Task: estimate the PBE+U result for monoclinic ZnCo₂Cr₂O₈ (space group P2₁).
Answer: net magnetic moment 0.61 μB per atom

Task: estimate the HSEsol result for monoclinic CoPd₃In₂ (space group Cm) (same cell size and shape as CoCu₃In₂).
Answer: net magnetic moment 0.31 μB per atom

Task: estimate the HSE06 result for orthorhombic ScFeC₂ (space group Amm2) ((001)-plane biaxial strain: +1.6%).
Answer: net magnetic moment 0.46 μB per atom

Task: estimate the SCAN0 result for CrSCl (space group P3m1) (at 6 GPa).
Answer: net magnetic moment 1.00 μB per atom

Task: estimate the HSE06 result for cubic Rb₂LiNiF₆ (space group Fm3̄m) (ferromagnetic configuration).
Answer: net magnetic moment 0.10 μB per atom

Q: What does HSE06 give for Fe2CoNiGe8 (space group Immm) (-0.8% biaxial strain in the (010) plane)?
A: The net magnetic moment is 0.13 μB per atom.

Q: What does LDA give for MnPdP (space group Pmmn) (spins parallel)?
A: The net magnetic moment is 0.59 μB per atom.

Q: What does LDA give for tetragonal NiNbGe₂ (space group P4/nmm) (ferromagnetic configuration)?
A: The net magnetic moment is 0.00 μB per atom.

Q: What does r²SCAN give for Pt4Ni5 (space group C2/m) (spins ferromagnetic)?
A: The net magnetic moment is 0.63 μB per atom.

Q: What does HISS give for orthorhombic FeCo₃Ni (space group Pmm2) (remark: not the ground state; doubtful: the cells may be in different spin or electronic states, so their differences needn't come from the stated change)?
A: The net magnetic moment is 0.64 μB per atom.

Task: estimate the r²SCAN result for tetragonal Co₃FePdNi₃ (space group P4mm).
Answer: net magnetic moment 1.37 μB per atom

Q: What does r2SCAN+rVV10 give for orthorhombic Mn₂Fe₃Pt₂Ni (space group Pmm2) (pressure: 9 GPa) (remark: not the ground state)?
A: The net magnetic moment is 2.26 μB per atom.

Q: What does r²SCAN give for cubic VAu₃ (space group Pm3̄m) (same cell size and shape as VPt₃)?
A: The net magnetic moment is 0.91 μB per atom.

Task: estimate the HSE06 result for tetragonal MgMnSe₂ (space group P4̄m2) (pressure: 1.5 GPa).
Answer: net magnetic moment 1.25 μB per atom

Q: What does r²SCAN give for monoclinic Mg₂MnWO₆ (space group P2₁/c)?
A: The net magnetic moment is 0.50 μB per atom.

Q: What does optPBE-vdW give for trigonal Zr₂VS₄Se₂ (space group P3m1)?
A: The net magnetic moment is 0.10 μB per atom.

Q: What does r²SCAN give for U2OsC2 (space group I4/mmm) (+3.6% biaxial strain in the (001) plane)?
A: The net magnetic moment is 0.38 μB per atom.

Task: estimate the GGA-PBEsol result for orthorhombic Sc₃Fe₂RuSi₃ (space group Amm2).
Answer: net magnetic moment 0.07 μB per atom

Task: estimate the OFR2 result for Co2PtSiO4 (space group Fmm2).
Answer: net magnetic moment 0.75 μB per atom

Q: What does r2SCAN-L give for Gd2B3C2 (space group Cmmm)?
A: The net magnetic moment is 2.03 μB per atom.

Q: What does HSEsol give for monoclinic Co₂Pt₂Cu₃ (space group C2/m)?
A: The net magnetic moment is 0.70 μB per atom.

Q: What does HSE06 give for trigonal BaMnOsO₆ (space group P312) ((0001)-plane biaxial strain: -3%) (remark: doubtful)?
A: The net magnetic moment is 0.11 μB per atom.

Task: estimate the GAM result for tetragonal SrMnSn (space group P4/nmm) (pressure: 0.5 GPa).
Answer: net magnetic moment 0.00 μB per atom

Task: estimate the BLYP result for CoPt4Cu3 (space group I4/mmm).
Answer: net magnetic moment 0.00 μB per atom